{"formula": "CuAgSr6", "sg": "P-31c", "xc": "GGA-PBEsol", "density of states within about 0.4 eV of the Fermi level [states/eV per atom]": 0.940}
{"formula": "LaSr2SbO6", "sg": "P2_1/c", "case": "neutral Va_{Sb} center, supercell size: 40 atoms", "xc": "r²SCAN", "calculated widest gap near the Fermi level [eV]": 2.879, "calculated gap between filled and empty levels [eV]": 0.000}
{"formula": "SnHg2SiAs4 (100)", "sg": "I-4", "case": "thickness t = 6.0 Å", "xc": "GGA-PBEsol", "surface energy [J/m2]": 0.44}
{"formula": "Bi5Sn2Cs6Sb", "sg": "P1", "xc": "r²SCAN", "density of states within about 0.4 eV of the Fermi level [states/eV per atom]": 0.140, "energy of mixing from Cs3SnSb3 and Cs3SnBi3 in the Cm structure [meV/atom]": 4.07}
{"formula": "In2CdSe4", "sg": "Fmm2", "case": "Sc_{In} center (site 2 of 2), site fraction 1/8", "xc": "r2SCAN+rVV10", "calculated widest gap near the Fermi level [eV]": 1.449, "calculated gap between filled and empty levels [eV]": 1.449, "experiment": "undoped In2CdSe4 (phase not stated): band gap 1.55 eV (298 K)"}
{"formula": "Au2ZrMg3", "sg": "Pmc2_1", "xc": "mBEEF", "calculated band gap [eV]": 0.00}
{"formula": "NiZrSi2 (001)", "sg": "Cmcm", "case": "thickness t = 5.7 Å", "xc": "DFT-LDA", "density of states within about 0.2 eV of the Fermi level [states/eV per atom]": 0.660}
{"formula": "Ir3RuSc4", "sg": "I4/mmm", "case": "neutral Ru_{Ir} center (site 2 of 2), supercell size: 32 atoms", "xc": "GGA-PBEsol", "density of states within about 0.4 eV of the Fermi level [states/eV per atom]": 0.343}
{"formula": "Hg10SSeTe8", "sg": "P1", "case": "P substituting for Te (site 7 of 8), 1 in 16", "xc": "r²SCAN", "lattice constant a [Å]": 4.552, "lattice constant b [Å]": 7.863, "lattice constant c [Å]": 18.74, "mean distance from the doped site to its 4 nearest neighbours [Å]": 2.473, "change in volume per atom [%]": -2.003}
{"formula": "FeAl6", "sg": "Cmcm", "case": "Hf substituting for Al (site 2 of 3), 1 in 24", "xc": "HSE", "substitution energy [eV]": -0.17}
{"formula": "PtSr3", "sg": "P6_322", "xc": "GGA-PBEsol", "volume [Å³/atom]": 40.4}
{"formula": "Ir3Y", "sg": "C2/m", "xc": "HSE", "density of states within about 0.4 eV of the Fermi level [states/eV per atom]": 0.627}
{"formula": "SnZrS2Se2", "sg": "C2/m", "case": "Pt_{Sn} center, site fraction 1/6", "xc": "vdW-DF2", "remark": "doubtful: it includes the strain energy of another functional's geometry", "substitution energy [eV]": -0.14}
{"formula": "Mo3TaCN", "sg": "Imm2", "xc": "MACE-MPA-0 (machine-learned potential)", "volume [Å³/atom]": 12.6}
{"formula": "LuIr3B2", "sg": "P6/mmm", "case": "neutral B vacancy, 36-atom cell", "xc": "r²SCAN", "density of states within about 0.4 eV of the Fermi level [states/eV per atom]": 0.330}
{"formula": "calcium titanate-type Al2MgO4", "case": "Ta_{Al} center, site fraction 1/12", "xc": "HSE", "calculated widest gap near the Fermi level [eV]": 3.808, "calculated gap between filled and empty levels [eV]": 1.865, "net spin moment of the cell [μB]": 2, "largest spin moment on one atom [μB]": 1.343}